formula; space group; method; E_form [eV per atom]
Ta4IrPdNi2Si8; #8; PBEsol; -0.45
LaCu2SnSb; #129; r²SCAN; -0.60